Computed values

tetragonal Y2Sc5GaN8 [P4/mmm] | PET-MAD-S 1.6 (machine-learned potential) | bulk modulus 179 GPa
tetragonal TiCo2Al [P4/mmm] | DFT-PBEsol | bulk modulus 192 GPa
hexagonal MoCoGe [P-62m] | PET-OMat-S (machine-learned potential) | bulk modulus 204 GPa
VMn2Hf [Fm-3m] | DFT-r2SCAN (remark: doubtful) | bulk modulus 73 GPa
monoclinic Sc4AlN5 [C2/m] | DFT-PBE | bulk modulus 203 GPa
trigonal Cd2ZnS3 [P3m1], constrained to the Cd2ZnSe3 lattice | PET-OMAD-S (machine-learned potential) | bulk modulus 34 GPa
Li2AgPd [Fm-3m] | DFT (LDA) | bulk modulus 79 GPa
V6NiSi [Pm-3] | MACE-MPA-0 (machine-learned potential) | bulk modulus 164 GPa
cubic Sc3InN4 [Pm-3m] | PET-OMAD-S (machine-learned potential) | bulk modulus 198 GPa
tetragonal MnFe3PdNi3 [P4mm] | PET-OMat-S (machine-learned potential) | bulk modulus 178 GPa
monoclinic PtAgCu3 [Cm] | EAM (force field) | bulk modulus 113 GPa
monoclinic VMo3S6Se2 [Pm] | GFN1-xTB (tight binding) (remark: doubtful: it relaxed to a cell whose proportions differ from the given one's by over 8%) | bulk modulus 48 GPa
monoclinic Sr2HfZrO6 [C2/m] | MACE-MPA-0+D3(BJ) (machine-learned potential) | bulk modulus 159 GPa
tetragonal TbCoAgB2 [I-4m2] | PET-OMat-S (machine-learned potential) | bulk modulus 150 GPa
MgZnAl4Te8 [F-43m] | DFT-PBEsol | bulk modulus 52 GPa
TaNb3As2P2 [Cm] | PET-OMat-S (machine-learned potential) | bulk modulus 176 GPa
trigonal BaSrIn4P4 [P-3m1] | PET-OMat-S (machine-learned potential) | bulk modulus 48 GPa
tetragonal HfTiN2 [P4/mmm] | SevenNet-0 (machine-learned potential) | bulk modulus 284 GPa
cubic Al4As3P [P-43m] | GFN1-xTB (tight binding) | bulk modulus 69 GPa
tetragonal ZrCoNiSi2 [I-4m2] | PET-OMat-S (machine-learned potential) | bulk modulus 167 GPa
cubic lead zirconate [Pm-3m], pressurized to 5 GPa | BLYP | bulk modulus 168 GPa [measured: PbZrO3 (Pbam) at ambient pressure: bulk modulus 102 GPa]
tetragonal Ga3As2Sb [I-4m2] | DFT-PBE | bulk modulus 54 GPa
orthorhombic WMoO6 [Cmm2] | DFT-PBEsol (remark: doubtful: the cell is unstable against strain in DFT) | bulk modulus 148 GPa
HfWCSi [R3m] | PET-OMat-S (machine-learned potential) | bulk modulus 188 GPa